Calculated properties

P4/mmm TiAl(001) on P42/mnm GeO2(110), fit 4 / r2SCAN+rVV10 / shortest nearest-neighbor distance across the interface: 1.98 Å / interface dipole: -0.913 eV
rhombohedral HgIn (10-14)/tetragonal copper gallium telluride (103) / r2SCAN+rVV10 / shortest nearest-neighbor distance across the interface: 2.61 Å / interface dipole: -0.490 eV
cubic Ta3Al2C (110)/orthorhombic Sr2SnS4 (010) / r2SCAN+rVV10 / shortest nearest-neighbor distance across the interface: 2.38 Å / interface dipole: 1.45 eV
cubic TbMg (110)/cubic cadmium fluoride (110) / r2SCAN+rVV10 / shortest nearest-neighbor distance across the interface: 1.98 Å / interface dipole: 0.0307 eV